{"formula": "Sn2AsTe", "sg": "R-3m, no. 166", "xc": "DFT-PBEsol", "K0 [GPa]": 59}
{"formula": "AlCH", "sg": "P4/nmm, no. 129", "xc": "r2SCAN+rVV10", "K0 [GPa]": 48}
{"formula": "La5Ir3", "sg": "I-4", "xc": "DFT-r2SCAN", "K0 [GPa]": 55}
{"formula": "As4S3", "sg": "P213, no. 198", "xc": "r2SCAN+rVV10", "K0 [GPa]": 11, "experiment": "As4S3 (dimorphite, Pnma): bulk modulus 17 GPa (static compression)"}
{"formula": "CoFe2V", "sg": "F-43m, no. 216", "xc": "DFT-r2SCAN", "K0 [GPa]": 178}
{"formula": "Ti4SiC3 MAX phase", "xc": "DFT-PBEsol", "K0 [GPa]": 210}
{"formula": "InS", "sg": "Pbca", "xc": "DFT-r2SCAN", "K0 [GPa]": 22}
{"formula": "Co3Fe5", "sg": "Im-3m, no. 229", "xc": "DFT-r2SCAN", "K0 [GPa]": 206}